Computed values

crystal; space group; system; functional; remark; result
GaIrO4 (100); I41md; terminated by O over GaIrO2; r2SCAN meta-GGA; -; out-of-plane displacement of outer oxygen atoms (positive away from the slab centre) 0.04 Å
BaC2O4; P-1; (100) surface, ending in Ba over 2 O; r2SCAN meta-GGA; -; half the trace of the surface stress tensor (tensile positive) 0.3 N/m
Cd4ZnS5; R3m; In on Cd's site, site 3a at 0 0 0.4; DD-RSH-CAM; -; "(0/+) thermodynamic transition level above the valence band edge 2.75 eV; (0/+) thermodynamic transition level below the conduction band edge 0.03 eV"
Cd3Te2Se; Cc; antisite Te on the Cd sublattice (TeCd), site 4a at 0.0 0.24 0.52; r2SCAN+rVV10 with HSE06 band edges; -; full width at half maximum of the emission band at 300 K for electron capture at charge +1 0.32 eV
Cs2HfF6 (caesium hexafluorohafnate); P-3m1; Cs-site Ba (BaCs), in the growth that favours it most; r2SCAN with HSE06 band edges; further charges may be stable; formation energy for EF in the middle of the band gap -1.72 eV
ZnBe2Se3; Cc; antisite Zn on the Se sublattice (ZnSe), site 4a at 0.1 0.42 0.37; r2SCAN with HSE06 band edges; further charges may be stable; "(2-/-) thermodynamic transition level above the valence band edge 3.40 eV; (2-/-) thermodynamic transition level below the conduction band edge 0.14 eV"
SrSnSi3O9 (0001); P-6c2; terminated by half a plane of SrSn over 3 O, from the bulk band edges; HSE06 hybrid DFT; -; ionisation energy 7.5 eV
Fe3Ir8 (31-2); C2/m; terminated by Fe3Ir8 over Fe3Ir8; r2SCAN meta-GGA; -; "out-of-plane displacement of outer iridium atoms (positive away from the slab centre) -0.06 Å; out-of-plane displacement of outer iron atoms (positive away from the slab centre) -0.02 Å"